Simulation summary

r2SCAN+rVV10 run on pristine rhodium (111) substrate, surface Rh atom (bonded to 9 Rh, and to S of the adsorbate; 0.1 Å above the adsorbate-free surface's top heavy atom; one of 2 alike) beside intact adsorbed BuSH, coverage 1.01 per nm² (remark: at best metastable, as a reacted form is lower) finished: smallest bonded Rh–Rh distance = 2.65 Å, d_max(Rh–Rh) = 2.76 Å, r(Rh_surf–S_ads) = 2.25 Å
r2SCAN+rVV10 on rev-vdW-DF2 geometries run on clean monoclinic HfO2(-111), ordered monolayer of the phosphonic acid C2H7O3P (R-PO(OH)2 → RPO3H* + H*, R = ethyl, H* on a surface anion), 2.29 molecules per nm², 1 per cell (remark: not checked against measurements; protons moved, so the layer isn't quite the equation's product) finished: average reaction energy per adsorbate (uncoated surface and gas as reference, negative = favourable) = -4.19 eV
HSE06 hybrid DFT run on GaInO4Zn (R3m), substitutional antimony on the gallium site, ordered model, neutral (remark: its small supercell probably lowers the symmetry) finished: smallest eigenvalue of the on-site force-constant matrix of Sb = 16.0 eV/Å², on-site IFC of Sb (intermediate axis) = 17.0 eV/Å², Sb self-force constant along the stiffest principal axis = 20.1 eV/Å²
r2SCAN+rVV10 run on TiBr4 on Ir(111) precovered with 0.25 ML O in fcc sites, (2×2) cell, coverage 0.98 per nm², intact (remark: at best metastable, as a reacted form is lower in r2SCAN+rVV10; a bond of the surface opens) finished: distortion energy of the surface on adsorption = 2.33 eV, molecular deformation energy on adsorption = 2.39 eV, adsorbate-slab interaction energy, excluding deformation energies = -7.82 eV, adsorption energy contribution from nonlocal vdW correlation = -0.92 eV, ΔZPVE upon adsorption = 0.02 eV, highest harmonic ν̃ of the adsorbate = 797 cm⁻¹
harmonic transition-state theory on rev-vdW-DF2 run on reaction Ru(PhEt)(chd)* → Ru(cyclo[CH2CHCHCHCHCH])(PhEt)* + H* on Ru(0001) precovered with 10.1 H per nm², 1.59 nm² cell, PhEt: ethylbenzene, chd: 1,3-cyclohexadiene (remark: this method missed its lab check on clean surfaces' barriers; the search may have missed a lower arrangement of the layer; any barrier to entering the layer is left out; may be too fast, as any rise to the separated fragments isn't counted) finished: log10(sr) at 300 °C, with sr the reactive sticking coefficient without blocking by the layer = -0.6
RPBE at r2SCAN's lattice run on α-quartz SiO2 (P3221), C on Si's site next to F on O's site, charge +1, C1 symmetry finished: average distance between the defect C atom and 3 neighboring O atoms = 1.293 Å, length of the defect's F-Si bond = 1.605 Å
HSE06 on r2SCAN+rVV10 geometries run on vacancy-containing HfO2, antipolar o-phase (Pbca), 1.56% of O lattice sites unoccupied without compensation, clamped to the polar phase's (001) plane at -2% biaxial strain, in its own lowest orientation, Hf32O63 cell (remark: not checked against measurements) finished: ΔE vs. polar Pca21 film = -54.7 meV per formula unit
ωB97M-V//ωB97X-D3(BJ) run on gas-phase ligand exchange between Pt(CH2CHCH2)2 and Zn(C2H5)2 to form Pt(CH2CHCH2)(C2H5) and Zn(CH2CHCH2)(C2H5) (remark: not checked against measurements) finished: ΔrH(298 K) = 94.6 kJ/mol, reaction free energy ΔG at 100 °C and 1 bar = 85.4 kJ/mol, reaction free energy ΔG at 200 °C and 1 bar = 83.1 kJ/mol, reaction free energy ΔG at 300 °C and 1 bar = 80.8 kJ/mol, reaction free energy ΔG at 400 °C and 1 bar = 78.6 kJ/mol
r2SCAN ΔSCF on r2SCAN+rVV10 geometries run on pristine molybdenum (110) substrate, C atom (bonded to H, 2 C and Ru; one of 2 alike) of intact adsorbed RuCp2, coverage 0.89 per nm² (remark: not checked against measurements; partly dissociated, with a bond stretched by over 18%) finished: C 1s XPS chemical shift vs. C bonded to H, 2 C and Ru in RuCp2 vapor with the work function of the adsorbate-free surface added = -1.27 eV, initial-state part of the C 1s shift (relative to C bonded to H, 2 C and Ru in gaseous RuCp2, after adding the adsorbate-free surface's work function) = 1.03 eV, final-state (screening) part of the C 1s shift (relative to C bonded to H, 2 C and Ru in gaseous RuCp2, after adding the adsorbate-free surface's work function) = -2.30 eV
LAK on r2SCAN geometries run on amorphous In-Ga-Zn oxide (In:Ga:Zn = 5:1:3), Zn atom (neighbours O at 1.87, 1.94 and 2.02 Å; nearest metal Ga at 2.63 Å; 1.96 Å from the defect) at an O vacancy (charge +1; the missing O was bonded to 2 In, 1 Ga and 1 Zn; nearest metals Ga at 1.8 Å, Zn at 2.0 Å, In at 2.5 Å, In at 3.0 Å and Ga at 3.5 Å) (remark: not checked against measurements; a learned potential made the glass; the isotropic part lacks core polarization; this form is never the stable one in HSE06) finished: Fermi contact term a_iso for ⁶⁷Zn = 121 MHz, ⁶⁷Zn hyperfine tensor eigenvalue closest to zero = 106 MHz, ⁶⁷Zn hyperfine principal value (intermediate in magnitude) = 112 MHz, largest-magnitude ⁶⁷Zn A-tensor principal component = 145 MHz
a collision-limit estimate on PBE0-D3(BJ) run on gas-phase reaction Ir(thd)(chd) → Ir(thd) + chd, chd: 1,3-cyclohexadiene, thd: 2,2,6,6-tetramethyl-3,5-heptanedionato (remark: not checked against measurements) finished: log10 of the upper limit to the high-pressure-limit rate constant (s⁻¹) at 200 °C = -25.6, log10 of the upper limit to the high-pressure-limit rate constant (s⁻¹) at 300 °C = -17.5, log10 of the upper limit to the high-pressure-limit rate constant (s⁻¹) at 400 °C = -11.9
HSE06 hybrid DFT run on an O vacancy with added H near the interface of amorphous SiO2 on amorphous InGaZnO4, 1.6 Å into the amorphous SiO2 from interface 1 (remark: one site in one model; one charge is only metastable; the passivant doesn't stay bonded at the defect; an unsure charge correction; this method missed its lab check) finished: E(+3/+1) − EV, with EV of amorphous InGaZnO4 = 2.73 eV